Computed values

ZnHgSeTe [R3m] by SevenNet-0 (machine-learned potential) => elastic stiffness c44 11.59 GPa